crystal; space group; functional; result
tetragonal BeCdGe2As4; I-4, No. 82; GLLB-SC; direction-averaged hole mass mh (harmonic mean) 0.118 mₑ
AgCu; P4/mmm; AM05; volume 14.0 Å3/atom